Q: What does r2SCAN+rVV10 give for a (021)-oriented surface of B2F4 (P2_1/c)?
A: The surface energy γ is 0.15 J/m2.

Task: estimate the r²SCAN result for a (201)-oriented surface of Ca4Ni2RuC5 (C2/m).
Answer: surface energy γ 1.11 J/m2

Q: What does r²SCAN give for the (10-1) surface of InGa3O6 (Cm) (remark: may be polar)?
A: The surface energy γ is 0.89 J/m2.

Task: estimate the r²SCAN result for a (110)-oriented surface of Ti2Ge3 (Cmce).
Answer: surface energy γ 1.28 J/m2

Q: What does r²SCAN give for a (102)-oriented surface of RbAu3In4 (P4/mmm)?
A: The surface energy γ is 0.47 J/m2.

Task: estimate the r²SCAN result for the (0001) surface of Ba3Rh(CN)3 (P63/m).
Answer: surface energy γ 0.59 J/m2

Q: What does r2SCAN+rVV10 give for a (110)-oriented surface of B3 AlSb?
A: The surface energy γ is 0.77 J/m2.

Task: estimate the r2SCAN+rVV10 result for a (041)-oriented surface of TmTe5 (Cmcm).
Answer: surface energy γ 0.21 J/m2